Computed values

At the RPBE//r2SCAN+rVV10 level, the etch step *GeCl2 + HCl(g) → *GeCl2-Cl + H (on 1 O) (HCl splitting its H-Cl bond; once the site has reacted with 2 HCl) on clean rutile GeO2(110) surface (simulation box with 1.07 nm² in-plane area) (remark: not checked against measurements; an adsorbed atom ends beneath the surface; other bonds change too; sensitive to the slab's thickness) shows an E_product,min − E_reactants for the same dissociation, product bonding not necessarily as written of -0.40 eV. At the HSE06-D3(BJ)//r2SCAN+rVV10 level, the etch step HBr(g) → Br (on 1 Al) + H (on 1 O), with the surface's O-Al and O-Al parted (HBr splitting its H-Br bond, starting over Al and O) on a-Al2O3 surface at a coverage of 7.2 F nm⁻² (simulation box with 1.11 nm² in-plane area) (remark: not checked against measurements; one patch of a glass that a learned potential made; other bonds change too; the surface is metastable, as it has a lower form) shows an E_product,min − E_reactants for the same dissociation, product bonding not necessarily as written of -1.55 eV. According to RPBE//r2SCAN+rVV10, the etch step Br2(g) → 2 Br (each on 1 Ge) (Br2 breaking its Br-Br bond) on bare Ge(100), with buckled dimers (p(2×2)) (1.28 nm² cell) (remark: not checked against measurements) has an E_product,min − E_reactants for the same dissociation, product bonding not necessarily as written of -3.10 eV.